Simulation summary

Formula	Space group	Functional	Calculated band-gap energy [eV]	measured
monoclinic molybdenum diselenide	C2/m, no. 12	hybrid DFT (HSE06)	0.00	MoSe2 (2H, P63/mmc): band gap 1.1 eV (indirect, bulk)
rhombohedral CaMgSn2O6	R3, no. 146	hybrid DFT (HSE06)	4.46	-